DFT results

At the r2SCAN level, ordered CdSe0.125Te0.875 [Pmm2, no. 25] shows a density of 5.644 g/cc, an avg. NN distance rNN of 2.794 Å, a lattice parameter along the a axis of 4.604 Å, a b lattice parameter of 9.211 Å, a unit-cell parameter c of 12.98 Å and a mean interatomic distance between cadmium and its 4 nearest neighbouring atoms of 2.818 Å. At the r2SCAN+rVV10 level, the (010) surface of NiCu5 [Amm2] (5.0 Å film) shows an electronic density of states near the Fermi level (within about 0.2 eV) of 0.459 states/eV per atom. According to r2SCAN, Sr2FePtSn6 [Amm2] (remark: doubtful: it includes the strain energy of another functional's geometry) has a formation energy from the elements of -0.4 eV per atom. At the PBEsol level, a Sb-for-Te substitution (Sb(Te)) in ordered CdSe0.75Te0.25 [Pc, no. 7] (1 in 4) shows a computed occupied-unoccupied gap of 0.000 eV. At the PBEsol+D3(BJ) level, AlSiP3 [Pnma, no. 62] shows a computed smallest direct gap of 1.188 eV. At the MS2 level, strontium tin lead hydride (Sr2SnPbH12) [R-3, no. 148] shows an average volume per atom of 12 A^3/atom. At the r2SCAN level, a (010) film of Mg2NiGa3 (about 8 Å thick (on the ordered crystal's own axes), with Cd for the outermost Mg) (remark: doubtful) shows an electronic density of states near the Fermi level (within about 0.2 eV) of 0.376 states/eV per atom. According to rMGGAC, HfTaSe2Te2 [P2/m] has an electronic density of states near the Fermi level (within about 0.2 eV) of 0.406 states/eV per atom.